DFT results

InS9 in R-3 was studied in HSE06, where its magnetic moment equals 0.00 μB per atom.
Within r2SCAN+DMFT at 600 K with a fixed double counting, CrMnSi4 in C222, #21 (double counting: fixed, bands: r2scan, kelvin: 600) is found to have a sensitivity of the electrical resistivity to a factor-of-ten decrease in the assumed scattering rate of 37 % and a κe(600 K) from paramagnetic DMFT of 3.2 W/m-K.
ZnGe7As2 in I-4m2, #119 was studied in r2SCAN, where its density equals 5.28 g/cc, its energy above the convex hull of competing phases equals 15 meV per atom and its cohesive energy equals 3.51 eV per atom.
Within r2SCAN, Tl4CdNb2O8 in C2, #5 is found to have a calculated EP at the smallest direct gap of 0.20 eV.
Within r2SCAN, TiNb4MoGa2 in P-4m2 is found to have a bulk modulus B0 of 171 GPa.
Within r2SCAN+rVV10, a (001)-oriented surface of BaPb4Se5 in I4/m, #87 is found to have an ionization potential (IP) of 4.54 eV.
Within Boltzmann equation in PET-MAD, on a structure that the potential relaxed and DFT didn't, Mg2Cd2SeS3 in R3m (temperature: 300) is found to have an average lattice thermal conductivity at room temperature from the Boltzmann transport equation with a machine-learned potential of 6.95 W/m-K, a maximum directional lattice thermal conductivity κ_lat at room temperature (BTE with MLIP force constants) of 8.63 W/m-K, a LTC in the most thermally resistive direction at room temperature from the phonon Boltzmann equation with MLIP force constants of 3.59 W/m-K, a ratio of largest to smallest principal lattice thermal conductivity at room temperature from the phonon Boltzmann equation with a machine-learnt potential of 2.40, an average lattice thermal conductivity without isotope scattering at room temperature from the Boltzmann transport equation with a machine-learned interatomic potential of 7.14 W/m-K and a mean frequency-normalised phonon linewidth at room temperature from MLIP-based Boltzmann transport of 1.41 %.
A (011)-oriented surface of AlGe3Sb in Pnma, #62 was studied in r2SCAN+rVV10, where its surface energy γ equals 0.98 J m⁻².